Calculated properties

N dopant at the fcc-Cu Σ19[1-10](331) STGB, areal solute density 1/1.11 nm⁻²; GGA-PBEsol (remark: only its sign in r2SCAN was checked against measurements); Rice-Wang ΔW_sep per solute, no solute migration to a better surface site after cleavage (< 0 embrittling) -0.33 eV